crystal & symmetry & case & functional & remark & result \\
\hline
Cl_O in a-InGaZnO$_4$ & - & charge +1, as a chloride ion, with Cl bonded to In at 2.52 Å, Zn at 2.55 Å, In at 2.76 Å & r²SCAN & a learned potential made the glass & ω$_{max}$ of the defect (harmonic, host fixed) 254 cm⁻¹; net Bader charge of that chlorine atom -0.68 e \\
gas-phase reaction LaCl3(PH3) → LaCl3 + PH3 & - & - & ωB97M(2)//PBE0-D3(BJ) & not checked against measurements & ΔH$_{diss}$(298 K) of the bond 66.2 kJ mol⁻¹ \\
amorphous HfO$_2$ surface with an OH density of 6.7 nm⁻² & - & reaction [C4H9S]* + HfCp(NMe2)3 → NMe2* + [C4H9S]Hf(C5H5)(NMe2)2 (HfCp(NMe2)3 = (cyclopentadienyl)tris(dimethylamido)hafnium) at a full inhibitor layer of butanethiol (bound by BuSH + OH* → C4H9S* + H2O; 3.3 per nm²), less one molecule per cell,, surface cell area 1.19 nm² & optB88-vdW//r2SCAN+rVV10 & not checked against measurements; in the adsorbed product the ligand only bridges to the surface; one patch of a glass that a learned potential made & final-state energy with products adsorbed, relative to reactants at infinite separation -0.51 eV \\
IrF$_6$ adsorbed on Al-precovered Ir(111) with 11.6 Al atoms per nm² & - & supercell area of 1.03 nm² & r2SCAN+rVV10//rev-vdW-DF2 & the same calculation in rev-vdW-DF2 missed its lab check on clean surfaces; the surface itself rearranges; an adsorbed state may be short-lived; it may split as it lands; the search may have missed a lower arrangement of the layer & E$_{ads}$ (negative if bound) -7.47 eV \\
bare Cu(111) & - & reaction [C5H4N]* + Ru(EtCp)2 → EtCp* + [C5H4N]Ru(EtCp)* (Ru(EtCp)2 = bis(ethylcyclopentadienyl)ruthenium) at a full inhibitor layer of pyridine (bound by pyridine → C5H4N* + ½ H2; 4.7 per nm²), 1.48 nm² cell, gas at 10 Pa & transition-state theory on r2SCAN+rVV10 & not checked against measurements; from a constrained structure, not a true saddle; with estimated vibrations & log10(A / s⁻¹) for the reaction from the adsorbed state at 250 °C 13.9; log10[k(250 °C)/s⁻¹] for the adsorbed precursor state reacting -51.1 \\
rutile titania & - & Pt$_{i}$ defect & r2SCAN with HSE06 band edges & a further charge may be stable; a lower state may be missing & highest stable charge state 4 e; lowest stable defect charge state 2 e \\
Ni5Ge3 & C2/c & r2SCAN structure, axes c < b < a & LAK + Boltzmann transport with a constant mean free path & not checked against measurements & orbital contribution to the transverse MR ratio (3-axis avg., B·λ = 100 T·nm) 4.0 %; orbital contribution to the transverse MR ratio (3-axis avg., B·λ = 1000 T·nm) 86 %; relative resistivity change from orbital motion in a longitudinal magnetic field, averaged over three axes at Bℓ = 100 T nm 2.1 %; relative resistivity change from orbital motion in a longitudinal magnetic field, averaged over three axes at Bℓ = 1000 T nm 35 % \\
disordered RuO2 layer on Ru(0001), with 3.8 OH per nm² (a model of ruthenium's native oxide) & - & aniline adsorbed, 1.57 nm² cell & r2SCAN+rVV10 & one patch of a glass that a learned potential made & d$_{min}$(N_molecule–Ru_surface) 2.12 Å; d$_{min}$(H_molecule–O_surface) 1.83 Å; percentage elongation of the most stretched N-C bond of the adsorbate 3 %; net Bader charge on the adsorbed molecule 0.29 e \\
ZnS & F-43m & antiphase boundary on (110), after sliding sideways from the ideal structure & LDA on r2SCAN geometries & not checked against measurements & fault energy per unit area 2390 mJ/m² \\
isolated neutral Sc–Ag diatomic system & - & most stable electronic state found, E = 0 for the dissociated atoms & scalar-relativistic PBE0 & not checked against measurements & interaction potential at an internuclear distance of 0.6 Å 976.3 eV; interaction potential at an internuclear distance of 0.7 Å 553.9 eV; interaction potential at an internuclear distance of 0.8 Å 323.5 eV; interaction potential at an internuclear distance of 0.9 Å 197.3 eV; interaction potential at an internuclear distance of 1 Å 124.6 eV; interaction potential at an internuclear distance of 1.1 Å 80.40 eV \\
gaseous SiMe(OEt)2 & - & name: diethoxo(methyl)silicon & binary-encounter-Bethe (BEB) theory on Hartree-Fock orbitals with an ωB97M-V threshold & not checked against measurements & electron-impact ionization rate constant (Maxwellian EEDF, T$_e$ = 2 eV) 6e-16 m³/s; electron-impact ionization rate constant (Maxwellian EEDF, T$_e$ = 3 eV) 3.7e-15 m³/s; electron-impact ionization rate constant (Maxwellian EEDF, T$_e$ = 5 eV) 2.2e-14 m³/s; electron-impact ionization rate constant (Maxwellian EEDF, T$_e$ = 10 eV) 1.2e-13 m³/s \\
reaction BBrI$_2$(g) + e⁻ → BBrI⁺(g) + I(g) + 2e⁻ & - & - & r2SCAN-D4//ωB97X-D3(BJ) & not checked against measurements & thermochemical reaction threshold ΔE(0 K) 10.29 eV \\